Computed values

r2SCAN+rVV10 run on mono-Cl-terminated Si(100)-(2×1) (one Cl bonded to each dimer atom), etch step (*O)2(*SiCl)SiCl + HCl(g) → (*O)2SiCl2 + *SiHCl (HCl breaking the Si-Si dimer bond; O inserted in two of its back bonds), cell area 1.18 nm² finished: ZPVE correction to the activation barrier from the adsorbed state = -0.04 eV, change in zero-point energy from the separated reactants to the transition state = -0.02 eV, zero-point energy change upon adsorption prior to reaction = 0.02 eV, ΔZPE of reaction (separated reactants → product) = 0.09 eV